Computed values

detailed balance with unit sticking on RPBE//rev-vdW-DF2 gives CF3CHCHC(CF3)O adsorbed on Al/Cu-terminated θ-CuAl2(101) (remark: the same calculation in rev-vdW-DF2 missed its lab check on binding energies; the surface itself rearranges) a log10 of the desorption rate constant in s⁻¹ at 200 °C of 8.6, a log10 of the desorption rate constant in s⁻¹ at 300 °C of 10.4 and a log10 of the desorption rate constant in s⁻¹ at 400 °C of 11.6. detailed balance with unit sticking on r2SCAN+rVV10//rev-vdW-DF2 predicts that chd adsorbed on Mo/Si-terminated tetragonal MoSi2(110) (chd: 1,3-cyclohexadiene) (remark: the same calculation in rev-vdW-DF2 missed its lab check on binding energies) has a log10 of the desorption rate constant in s⁻¹ at 200 °C of -3.2, a log10 of the desorption rate constant in s⁻¹ at 300 °C of 0.6 and a log10 of the desorption rate constant in s⁻¹ at 400 °C of 3.2.